Calculated properties

| crystal | symmetry | system | functional | absorption cross-section at the first B K-edge peak with a full core hole [Mb] |
|---|---|---|---|---|
| V12Fe5B2 | Cmmm | element: B, hole: whole | r²SCAN, with a whole hole | 2.526 |